formula	system	functional	remark	result
association of the [Ni(H2O)6]²⁺ and C6H5O7³⁻ ions in water to form [Ni(C6H5O7)(H2O)3]⁻ with loss of 3 H2O	ligand, in any protonation state: citrate	r2SCAN-D4/SMD//B3LYP-D4 with no outer waters	the same calculation in ωB97M-V/SMD missed its lab check; the method's mean absolute error on like measurements is 8.8 log units	log10 of the complex formation constant at 25 °C 23.3
the aqueous equilibrium [Hf(OH)4(H2O)2] + H2O2 ⇌ [Hf(HO2)(OH)3(H2O)2] + H2O	ligand, in any protonation state: peroxide	ωB97M-V/C-PCM//B3LYP-D4 with no outer waters	not checked against measurements, and ωB97M-V/SMD's mean absolute error on binding constants is 8.1 log units	logarithm of the equilibrium constant (log_10 K) at 25 °C 0.1
hydrogenated amorphous silicon carbide (a-SiC:H, 42 at.% H, Si40C44H60 cell)	reaction Si-Si + NH3 → Si-NH2 + H-Si of one molecule with one Si-Si bond, at one 2.31 Å bond picked as typical, with the attacked Si bonded to 1 H, 2 C and 1 Si, and the leaving Si to 2 C and 2 Si at angles of 103°, 113° and 114° to the bond, before the molecule comes	r2SCAN+rVV10	the glass is a bond-switching model	Bader atomic charge Q of the attacked silicon centre 2.11 e; Bader charge on the leaving Si atom 1.54 e
HF adsorbed on hydroxylated MgO(111), with 13.1 bridging OH per nm²	coverage 1.09 per nm², reacted: split into F (on Mg) and OH2 (with OH from the surface, unbound), 1 F-H bond opened	r2SCAN+rVV10	not checked against measurements; other products may be lower	ΔE_ads, reactive, from the gas phase (exothermic < 0) -1.55 eV
Ru in place of one Si atom 4.5 Å below the Si-terminated hexagonal MoSi2(10-11) surface	-	RPBE on rescaled rev-vdW-DF2 geometries	the same calculation in rev-vdW-DF2 missed its lab check on pure metals	ΔE_sub (Ru from Ru(s), Si to Si(s)) 2.05 eV
BH2Br* → BH2* + Br* on Mo(110)	-	RPBE//rev-vdW-DF2	the saddle is mainly another motion than the bond's breaking	activation energy from the adsorbed reactant 0.07 eV; energy of the activated complex relative to the reactant in the gas phase -2.09 eV
OH-terminated amorphous HfO2 (6.7 OH nm⁻²)	inhibitor layer of benzenethiol (bound by PhSH + OH* → C6H5S* + H2O), 1.19 nm² cell	ωB97M-V//r2SCAN+rVV10	r2SCAN+rVV10 missed its lab check on layers' densities and losses; one patch of a glass that a learned potential made	mean reaction energy of the molecules added between 0 and 0.8 per nm² -0.30 eV; mean reaction energy of the molecules added between 0.8 and 1.7 per nm² -0.18 eV; mean reaction energy of the molecules added between 1.7 and 2.5 per nm² -0.19 eV; mean reaction energy of the molecules added between 2.5 and 3.3 per nm² -0.16 eV
fluorinated β-phase Ga2O3(010) with 11.6 F per square nanometre	reaction GaI* + 2 F* → Ga vacancy + GaF2I(g) at a top Ga atom (originally bonded to 3 F and 2 O), 1.37 nm² cell	rev-vdW-DF2//r2SCAN+rVV10	not checked against measurements; the surface is metastable, as it has a lower form	energy change on desorption of the etch product 4.10 eV
gaseous FeCp2	name: bis(cyclopentadienyl)iron	binary-encounter-Bethe (BEB) theory on Hartree-Fock orbitals with an ωB97M-V threshold	not checked against measurements; its ionization threshold is unsure; Hartree-Fock's electronic state may differ from DFT's; may be too high, from the shift of the highest orbital	maximum total electron ionization cross section σ_max 29.2 Å²; electron energy at the peak of the ionisation cross section 68 eV
InGaZnO4 with an amorphous structure	In atom (bonded to 6 O; 2.85 Å from the defect) at interstitial H (charge +1; as a hydroxyl; nearest metals In at 2.6 Å, In at 2.6 Å, In at 2.8 Å, Ga at 3.3 Å and In at 3.3 Å)	HSE06 on r2SCAN geometries	such values missed their lab check, which had only other elements; a learned potential made the glass	quadrupole coupling constant C_Q of ¹¹⁵In 231 MHz
(2×1) Si(100) with H on every dimer atom, one each	etch step Cl2(g) → Cl (on its neighbour Si) + Cl (on the site's own Si), with the surface's Si-Si (the named bond) parted (the first reaction of Cl2 near the Si-Si dimer bond of (*Si)2(*SiH)SiH), 1.18 nm² cell	HSE06-D3(BJ)//r2SCAN+rVV10	r2SCAN+rVV10 missed its lab check on barriers; another bond may react more easily	energy barrier from the adsorbed state 0.50 eV; energy of the TS referenced to the separated reactants 0.27 eV; reverse activation barrier, E_a,rev 3.76 eV; largest cumulative energy rise between any state and a later one on the reaction pathway 0.50 eV
reaction Rh(hfac)(CO)2* + H* → Rh(CO)2* + Hhfac* on Rh(111)	Hhfac: hexafluoroacetylacetone (enol), hfac: hexafluoroacetylacetonate	harmonic transition-state theory on optB88-vdW//rev-vdW-DF2	the same calculation in rev-vdW-DF2 missed its lab check on barriers; the saddle is only one stage's, and another may be higher; DFT didn't follow the whole path	log10 k_fwd (s⁻¹ per site, unit coverages) at 200 °C -0.4; log10 k_fwd (s⁻¹ per site, unit coverages) at 300 °C 2.2; log10 k_fwd (s⁻¹ per site, unit coverages) at 400 °C 4.0; 300 °C reverse rate constant per site at unit coverages, log10(k/s⁻¹) 6.1
splitting of C2H5* into CH3* and CH2* on the Al3Ta(110) surface with aluminum as the outermost layer	-	RPBE//rev-vdW-DF2	not checked against measurements	reaction energy with each species adsorbed separately 0.23 eV
amorphous-phase Si3N4	one Kr atom, at one cell's lowest site, centred 2.53 Å from the nearest atom of the undisturbed glass, closest contact Kr to N 2.70 Å	rev-vdW-DF2 on r2SCAN+rVV10 geometries	not checked against measurements; a learned potential made the glass	incorporation energy E_inc (free-gas reference, negative means bound) 1.88 eV
hydroxylated monoclinic ZrO2(-111), with 4.5 bridging OH per nm²	reaction [C4H11O3P]* + Ru(tmm)(CO)3 → [C4H11O3P]Ru(tmm)(CO)2* + CO (Ru(tmm)(CO)3 = tricarbonyl(trimethylenemethane)ruthenium) at a full inhibitor layer of butylphosphonic acid (bound by BuPO3H2 + OH* → PC4H10O3* + H2O; 4.5 per nm²), 1.33 nm² cell	HSE06-D3(BJ)//r2SCAN+rVV10	not checked against measurements; an unconfirmed saddle; the reference layer relaxed to a lower form	transition-state energy referenced to the reactants at infinite separation 1.56 eV; reaction barrier from the adsorbed state 2.15 eV
otherwise hydrogen-terminated 4H-SiC(0001) surface with steps one bilayer high	reaction H2(g) + Cl* → H* + HCl(g) (exchange with a surface group; the two bonds swap partners) at a surface C atom at a step's edge, a neighbouring C bears H, 2.62 nm² cell	transition-state theory on r2SCAN+rVV10	not checked against measurements; other bonds change too	log10 of the reaction rate per free site in s⁻¹ from the gas at 1 Torr and 1100 °C -4.2; log10 of the reaction rate per free site in s⁻¹ from the gas at 1 Torr and 1350 °C -2.7; log10 of the reaction rate per free site in s⁻¹ from the gas at 1 Torr and 1600 °C -1.6
gaseous AlH2(SH)⁻	doublet, anion of: dihydrido(sulfanyl)aluminium	ωB97X-D3(BJ)	-	zero-point energy E_ZP 0.568 eV; ω_min (harmonic) 179 cm^-1; maximum harmonic vibrational wavenumber 2749 cm^-1
t-Hf0.5Zr0.5O2 (001) slab in vacuum (P42/nmc, 2 cation layers)	indexed on a 3.6 × 3.6 × 5.2 Å cell, Hf and Zr in alternate planes, bare, held to its symmetry	one-shot HSE06 on r2SCAN+rVV10 orbitals and geometries	not checked against measurements	polymorph energy of the bulk from which the slab was cut, measured from the monoclinic (P21/c) bulk 125.5 meV per cation
As in place of one W atom 4.4 Å below the W(110) surface	-	rev-vdW-DF2	this method missed its lab check on pure metals	energy change on replacing one tungsten atom with arsenic drawn from gaseous AsH3 less 3/2 H2, the removed atom going to solid tungsten 0.79 eV
polar Pca2_1 Hf0.5Zr0.5O2(001) slab between the (110) faces of two tungsten electrodes shorted together	8 cation planes thick, ordered alloy, bcc W strained to fit the film, abrupt single-domain model, polarization counted from cubic fluorite, with 1 O added for each outermost cation at its top interface, polarized away from the top interface	PBEsol on r2SCAN+rVV10 geometries	not checked against measurements; includes any change in the interface's reconstruction	energy of the oxidized interface relative to the stoichiometric one (uncorrected, referenced to O2 at 0 K) -3.80 eV per O added
rutile-phase TiO2	(110) film strained 50% of the way to the lattice of RhO2, space group Cmm2, the ideal rutile cell's axes a ≤ b	DFT (LDA)	not checked against measurements; its symmetry isn't settled	unit-cell dimension a 4.503 Å; lattice constant b 4.503 Å; c lattice parameter 2.990 Å; volume per formula unit 30.31 Å³; maximum deviation of the cell angles from 90° 0.3 °
amorphous phase of In-Ga-Zn-O with 3:1:1 cation stoichiometry	O atom (bonded to 2 In and 1 Ga; to 2 In and 2 Ga without the defect; 3.35 Å from the defect) at an O vacancy (charge 0; the missing O was bonded to 2 In and 1 Zn; nearest metals In at 2.0 Å, Zn at 2.1 Å, In at 2.6 Å, In at 2.7 Å and Ga at 3.4 Å)	DFT (r2SCAN)	not checked against measurements; a learned potential made the glass; it may ionize in a larger cell; with the core hole its sign may differ	initial-state O 1s core-level binding energy shift relative to the O average in the defect-free film -0.09 eV; change in the atom's initial-state O 1s binding energy on introducing the defect -0.04 eV
splitting of surface-bound Ta(HCl)(NH2)Cl3 into surface-bound Ta(NH2)Cl3 and HCl on the nitrogen-terminated (10-11) face of the epsilon phase of TaN	-	harmonic transition-state theory on RPBE//rev-vdW-DF2	freeing the products takes more than this barrier; no saddle, and the path may rise further; a reactant or product has no intact minimum	log10 of the forward rate constant in s⁻¹ at 200 °C 12.5; log10 of the forward rate constant in s⁻¹ at 300 °C 12.5; log10 of the forward rate constant in s⁻¹ at 400 °C 12.5
gas-phase dissociative electron attachment e⁻ + ZrEt → Zr⁻ + C2H5	-	B2GP-PLYP-D3(BJ)//ωB97X-D3(BJ)	not checked against measurements; a ground state's spin is unsure; an atom's spin-orbit lowering may be too small	0 K thermochemical threshold energy 2.11 eV